Simulation summary

With GAM, we obtain for tetragonal K₅PtAgO₂ (P4/mmm, no. 123) a ΔEf of -0.6 eV atom⁻¹.
Calculations on rhombohedral W₂CoAl₃ (R3̄m, no. 166) (ε_biax = -1.5% in the (0001) plane) with DFT-PBEsol yield a calculated bandgap of 0.0 eV.
With DFT (LDA), we obtain for Cd2Al (Immm) an electronic density of states near the Fermi level (within about 0.2 eV) of 0.329 states/eV per atom and a Fermi velocity averaged over the Fermi surface of 12.63 10⁵ m/s.
With DFT (LDA), we obtain for ZnCd3S4 (P-43m) a calculated smallest direct gap of 1.170 eV.
Calculations on Sr5V5O14 (P-3m1) with PBE+U yield a lattice parameter along the a axis of 5.744 Å and a cell parameter along the c axis of 11.73 Å.
With DFT-HSE06, we obtain for orthorhombic Ba₄NiAsO₈ (Cmmm, no. 65) a calculated bandgap of 1.5 eV.
With PBEsol0, we obtain for monoclinic Ag₂HgSnSTe₃ (Cm, no. 8) (ε_biax = +0.8% in the (010) plane) a calculated smallest direct gap of 0.940 eV.
With DFT-HSE06, we obtain for monoclinic NaAlSiO₄ (C2, no. 5) a ΔEf of -2.9 eV atom⁻¹. Experiment gives Na2Al2Si2O8 (phase not stated) a formation enthalpy of -1006.2 kcal/mol (298 K, crystalline, not glass).
Calculations on orthorhombic carbon diselenide (Pnma, no. 62) (at 4 GPa) with HSE06+D3 yield a mean atomic volume of 23 Å³ per atom.
Calculations on Ruddlesden–Popper Sr₃Ti₂O₇ (I4/mmm, no. 139) (ε_biax = -4.5% in the (110) plane) with DFT-PBEsol yield an electron effective mass of 0.55 m_0.
Calculations on tetragonal Ti₂MnFeIr₂Al₂ (P4̄m2, no. 115) with MS0 yield a net magnetization of 0.1 Bohr magnetons per atom.
With DFT-r2SCAN, we obtain for rhombohedral Ca₂Cu₃Zn (R3̄m, no. 166) (remark: doubtful: it includes the strain energy of another functional's geometry) a ΔEf of -0.1 eV atom⁻¹.
Calculations on tetragonal perovskite strontium zirconate (at 12 GPa) with DFT-r2SCAN (remark: doubtful) yield a hole eff. mass (directional harmonic avg.) of 0.799 m_0.
With rVV10, we obtain for triclinic C₆H₅FN₂ (P1̄, no. 2) (remark: doubtful) an electron effective mass of 5.24 m_0.
Calculations on tetragonal Ir₈Ge (I4/mmm, no. 139) with PET-OMat-S (machine-learned potential) yield a bulk modulus K of 290 GPa.
Calculations on monoclinic NbWMoSe₆ (Cm, no. 8) (at 2 GPa) with GFN1-xTB (tight binding) yield an electronic density of states near the Fermi level (within about 0.2 eV) of 0.682 states/eV per atom.
Calculations on AlH3 (R-3c) (at 5 GPa) with DFT-r2SCAN yield an electron effective mass of 0.35 m_0.
Calculations on orthorhombic MgHgZn₂Te₄ (Amm2, no. 38) with DFT-HSE06 yield a mean atomic volume of 32 Å³ per atom.
With EAM (force field), we obtain for orthorhombic FeCo₂Pt₅ (Cmmm, no. 65) (remark: without LO-TO splitting) an ω_max(Γ) of 226 cm^-1.
With DFT-PBEsol, we obtain for orthorhombic Ba₃ZrTi₂O₉ (Pmm2, no. 25) (at 6 GPa) a mean atomic volume of 13 Å³ per atom.
Calculations on cubic YNiZn₄ (F4̄3m, no. 216) with DFT-PBEsol yield a reflectance at 589 nm of 62.12 %, a n(589 nm) of 3.222, an extinction coefficient κ (λ = 589 nm) of 4.025, a n(193 nm) of 1.177 and an extinction coefficient κ (λ = 193 nm) of 1.771.
With DFT-r2SCAN, we obtain for rhombohedral RbKSrCr₂O₈ (R3m, no. 160) an electron effective mass of 2.98 m_0.
Calculations on rhombohedral potassium oxide (R3̄m, no. 166) with rev-vdW-DF2 yield a ΔEf of -1.1 eV atom⁻¹. Measurements on K2O (cubic, Fm-3m) find a formation enthalpy of -363 kJ/mol.
Calculations on monoclinic Ir₂Co₈NiRu (C2, no. 5) with DFT-PBEsol yield a ΔEf of 0.1 eV atom⁻¹.